First-principles data

- amorphous InGaZnO4 of low density (5.24 g/cm³), O atom (bonded to 2 Ga and 1 Zn; 2.88 Å from the defect) at interstitial H (charge -1; as a hydroxyl; nearest metals In at 2.6 Å, Zn at 2.6 Å, Ga at 3.0 Å, Ga at 3.0 Å and Ga at 3.1 Å): LAK on r2SCAN geometries (remark: such values missed their lab check; a learned potential made the glass; metals trap two of the electrons, and in HSE06 such forms are almost never as stable as charge +1) quadrupole coupling C_Q of ¹⁷O 4.53 MHz
- amorphous multicomponent oxide with In, Ga and Zn cations in a mole ratio of 4:2:3, O atom (bonded to 2 In and 1 Ga at 1.93 to 2.16 Å), pristine structure from quench run 6: r²SCAN (remark: such values missed their lab check; a learned potential made the glass) quadrupole coupling C_Q of ¹⁷O 4.26 MHz, field-gradient asymmetry η 0.81
- amorphous multicomponent oxide with In, Ga and Zn cations in a mole ratio of 2:1:1, O atom (bonded to 4 In; 3.64 Å from the defect) at an O vacancy (charge 0; the missing O was bonded to 1 In and 2 Ga; nearest metals Ga at 1.6 Å, Ga at 1.6 Å, In at 2.1 Å, Zn at 3.2 Å and In at 3.2 Å): LAK on r2SCAN geometries (remark: such values missed their lab check; a learned potential made the glass) quadrupole coupling C_Q of ¹⁷O -2.33 MHz
- amorphous multicomponent oxide with In, Ga and Zn cations in a mole ratio of 3:2:1, O atom (bonded to 3 In at 2.10 to 2.14 Å), pristine structure from quench run 1: r²SCAN (remark: such values missed their lab check; a learned potential made the glass) quadrupole coupling C_Q of ¹⁷O 5.33 MHz, field-gradient asymmetry η 0.24
- amorphous Ga2O3, O atom (bonded to 3 Ga at 1.87 to 1.91 Å) (the higher in coupling of 2 such), defect-free, quenched sample 4: r²SCAN (remark: such values missed their lab check; a learned potential made the glass) quadrupole coupling C_Q of ¹⁷O 5.91 MHz, field-gradient asymmetry η 0.28
- amorphous multicomponent oxide with In, Ga and Zn cations in a mole ratio of 2:1:3, O atom (bonded to 1 In and 3 Zn at 1.90 to 2.20 Å), pristine structure from quench run 2: r²SCAN (remark: such values missed their lab check; a learned potential made the glass) quadrupole coupling C_Q of ¹⁷O -2.63 MHz, field-gradient asymmetry η 0.82
- amorphous indium gallium oxide with an atomic In:Ga ratio of 3:1, O atom (bonded to 2 In and 2 Ga; to 2 In and 1 Ga without the defect; 2.92 Å from the defect) at an O vacancy holding one H (charge +1; as H on metal; the missing O was bonded to 3 In and 1 Ga; nearest metals Ga at 1.7 Å, In at 2.2 Å, In at 2.5 Å, Ga at 3.3 Å and In at 3.4 Å): HSE06 on r2SCAN geometries (remark: such values missed their lab check; a learned potential made the glass) quadrupole coupling C_Q of ¹⁷O 2.87 MHz
- amorphous multicomponent oxide with In, Ga and Zn cations in a mole ratio of 1:1:4, O atom (bonded to 1 In, 1 Ga and 2 Zn; 2.87 Å from the defect) at interstitial H (charge -1; as H on metal; nearest metals Ga at 1.5 Å, Ga at 2.3 Å, Zn at 2.5 Å, Zn at 3.0 Å and Ga at 3.1 Å): LAK on r2SCAN geometries (remark: such values missed their lab check; a learned potential made the glass; usually not the lowest form at this charge; the sign means little, as η is near 1) quadrupole coupling C_Q of ¹⁷O -1.91 MHz
- amorphous In-Ga-Zn oxide (In:Ga:Zn = 10:1:1), O atom (bonded to 4 In; 2.89 Å from the defect) at an O vacancy holding two H (charge 0; as two H on metals; the missing O was bonded to 4 In; nearest metals In at 2.1 Å, In at 2.2 Å, In at 2.3 Å, In at 2.3 Å and In at 3.4 Å): r²SCAN (remark: such values missed their lab check; a learned potential made the glass) quadrupole coupling C_Q of ¹⁷O 1.32 MHz, field-gradient asymmetry η 0.86
- amorphous multicomponent oxide with In, Ga and Zn cations in a mole ratio of 1:4:1, O atom (bonded to 1 In and 2 Ga at 1.84 to 2.21 Å), pristine structure from quench run 1: r2SCAN with semicore states (remark: such values missed their lab check; a learned potential made the glass) quadrupole coupling C_Q of ¹⁷O 5.84 MHz